Q: What does r²SCAN give for Zr3GeO8 (I-42m) (uniaxially strained by -1.6% along [001])?
A: The strain-induced change in total energy is 2.890 meV per atom and the uniaxial stress (tension positive) is -5.017 GPa.

Task: estimate the MACE-MPA-0 (machine-learned potential) result for InIrSr2O6 (C2/m) (under biaxial strain of +1.5% in the (001) plane).
Answer: strain-induced change in total energy 3.460 meV per atom and avg. in-plane stress (+ = tension) 2.701 GPa

Task: estimate the SOGGA11 result for ordered CaMgSi0.75Ge0.25 (I4mm) (+1.5% biaxial strain parallel to (001), zero out-of-plane strain).
Answer: strain-induced change in total energy 2.841 meV per atom and avg. in-plane stress (+ = tension) 1.312 GPa

Task: estimate the CHGNet 0.3.0 (machine-learned potential) result for V2ErRb3O8 (P-3m1) (under biaxial strain of +1.2% in the (11-20) plane) (remark: not the ground state).
Answer: strain-induced change in total energy 1.160 meV per atom and avg. in-plane stress (+ = tension) 0.840 GPa

Q: What does SevenNet-l3i5 (machine-learned potential) give for Rb3CoH6 (Fm-3m) (-1.2% biaxial strain in the (111) plane)?
A: The strain-induced change in total energy is 0.718 meV per atom and the avg. in-plane stress (+ = tension) is -0.587 GPa.

Task: estimate the MACE-MPA-0 (machine-learned potential) result for La3Ni4Ga2 (C2/m) (+1.6% biaxial strain in the (100) plane).
Answer: strain-induced change in total energy 3.057 meV per atom and avg. in-plane stress (+ = tension) 1.551 GPa

Task: estimate the MACE-MPA-0 (machine-learned potential) result for CoPt5Mn2 (P3m1) (under biaxial strain of +1.5% in the (0001) plane).
Answer: strain-induced change in total energy 6.012 meV per atom and avg. in-plane stress (+ = tension) 4.173 GPa

Task: estimate the WC result for AlInS3 (R3c) (under biaxial strain of +2% in the (0001) plane).
Answer: strain-induced change in total energy 8.500 meV per atom and avg. in-plane stress (+ = tension) 3.504 GPa

Task: estimate the r²SCAN+SOC result for ordered ZrAuAl0.25Ga0.75 (P-43m) (uniaxially strained by +2% along [001]).
Answer: strain-induced change in total energy 2.865 meV per atom and uniaxial stress (tension positive) 2.229 GPa

Task: estimate the rev-vdW-DF2 result for HgP2 (P63/mmc) (under biaxial strain of +2% in the (0001) plane).
Answer: strain-induced change in total energy 6.676 meV per atom and avg. in-plane stress (+ = tension) 2.240 GPa

Q: What does MACE-MPA-0 (machine-learned potential) give for rhombohedral AlBiO3 (under biaxial strain of +2% in the (10-10) plane)?
A: The strain-induced change in total energy is 5.066 meV per atom and the avg. in-plane stress (+ = tension) is 3.186 GPa.

Q: What does MACE-MPA-0 (machine-learned potential) give for CrMoRu6 (P-6m2) (+3% uniaxial strain along [11-20], other dimensions held)?
A: The strain-induced change in total energy is 18.62 meV per atom and the uniaxial stress (tension positive) is 13.58 GPa.

Task: estimate the r²SCAN result for ordered In0.25Ga0.25Al0.5P0.5Sb0.25As0.25 (Cm) (under biaxial strain of -2% in the (010) plane).
Answer: strain-induced change in total energy 9.216 meV per atom and avg. in-plane stress (+ = tension) -3.007 GPa

Task: estimate the PET-OMAD-S+D3(BJ) (machine-learned potential) result for MgZnS2 (Pmc21) (-1.2% uniaxial strain along [010]).
Answer: strain-induced change in total energy 0.590 meV per atom and uniaxial stress (tension positive) -0.754 GPa

Task: estimate the MEAM (force field) result for Pd5Co3 (P4/mmm) (under biaxial strain of +1.5% in the (001) plane).
Answer: strain-induced change in total energy 6.264 meV per atom and avg. in-plane stress (+ = tension) 4.817 GPa

Task: estimate the PET-OMat-S (machine-learned potential) result for Cu3BaO4 (Cmmm) (uniaxially strained by -2.25% along [100]).
Answer: strain-induced change in total energy 4.628 meV per atom and uniaxial stress (tension positive) -4.189 GPa